First-principles data

MoSn3S4Te4 (Cm), neutral molybdenum-on-tellurium antisite (Mo_Te) (3-fold site), 24-atom supercell, referenced to the pure elements; DFT (PBEsol); ΔEf: 2.00 eV
CsCaSbCl6 (P312), neutral O interstitial, 27-atom cell, from the pure elements; MACE-MPA-0 (machine-learned potential); ΔEf: 0.34 eV
Nb2VWC3 (R3m), neutral W-on-V antisite, 28-atom cell, from the pure elements; SevenNet-0 (machine-learned potential); ΔEf: 0.24 eV
PbSn4S5 (I4), neutral vacant sulfur site (Va_S) (next to 1 Pb and 5 Sn), 30-atom supercell, referenced to the pure elements; HSE06 hybrid DFT (remark: doubtful: it includes the strain energy of another functional's geometry); ΔEf: 1.60 eV
Pt4Cu3Sn (I4/mmm), neutral interstitial nitrogen atom (N_i), 32-atom supercell, referenced to the pure elements; r²SCAN+D3(BJ)-ATM; ΔEf: 3.19 eV
Hf8C3N2 (C2/m), neutral vacant carbon site (Va_C) (site 2 of 2), 26-atom supercell, referenced to the pure elements; HSE06 hybrid DFT (remark: doubtful: it includes the strain energy of another functional's geometry); ΔEf: 3.42 eV
BaCuBi (P-6m2), neutral vacant bismuth site (Va_Bi), 24-atom supercell, referenced to the pure elements; HSE06 hybrid DFT (remark: doubtful: it includes the strain energy of another functional's geometry); ΔEf: 3.44 eV
Sc3Ni4Ge2Si2 (Immm), neutral Si-on-Ge antisite, 33-atom cell, from the pure elements; HSE06 hybrid DFT (remark: doubtful: it includes the strain energy of another functional's geometry); ΔEf: -0.04 eV
Ba2Cu4GeSb3 (P-4m2), neutral vacant copper site (Va_Cu) (site 3 of 3), 30-atom supercell, referenced to the pure elements; DFT (PBEsol); ΔEf: 0.61 eV
InGaAlAs3 (P3m1), neutral vacant arsenic site (Va_As) (next to 3 Al and 1 In), 24-atom supercell, referenced to the pure elements; MACE-MPA-0 (machine-learned potential); ΔEf: 2.75 eV
K4ThO4 (C2/m), neutral oxygen self-interstitial (O_i), 27-atom supercell, referenced to the pure elements; r²SCAN+rVV10; ΔEf: -0.32 eV
CsFeGaF6 (P312), neutral interstitial oxygen atom (O_i), 27-atom supercell, referenced to the pure elements; r2SCAN meta-GGA; ΔEf: -1.43 eV
ordered Sc0.5In0.5N (Pmc21), neutral vacant nitrogen site (Va_N) (site 2 of 2), 32-atom supercell, referenced to the pure elements; PET-OMat-S (machine-learned potential); ΔEf: 1.83 eV
SrRhNiGa2 (I-4m2), neutral interstitial carbon atom (C_i), 25-atom supercell, referenced to the pure elements; r²SCAN+SOC (remark: doubtful: it includes the strain energy of another functional's geometry); ΔEf: 2.00 eV
Nb2Te3 (P21/m), neutral vacant tellurium site (Va_Te) (3-fold site), supercell size: 30 atoms, chemical potential limit: Te-rich; DFT (PBEsol) (remark: doubtful: it relaxed to a cell whose proportions differ from the given one's by over 8%); ΔEf: 2.83 eV
SrCaPd4In2 (P-6m2), neutral In-on-Ca antisite, 32-atom cell, from the pure elements; HSE06 hybrid DFT (remark: doubtful: it includes the strain energy of another functional's geometry); ΔEf: 0.94 eV